Calculated properties

When platinum at the silicon position (PtSi) in 4H-SiC (4H polytype, hexagonal (h) Si site, charge -1, 3 unpaired electrons) is calculated with r2SCAN, the Pt displacement from the ideal lattice site is 0.01 angstrom.

We ran r2SCAN on platinum at the magnesium position (PtMg) in MgO (charge +2) and found that its Pt displacement from the ideal lattice site is 0.00 angstrom.

When platinum at the germanium position (PtGe) in zinc-blende Ge0.5Si0.5 (ordered model, neutral) is calculated with r2SCAN (remark: rough, as its electronic state depends on the k-points), the Pt displacement from the ideal lattice site is 0.15 angstrom.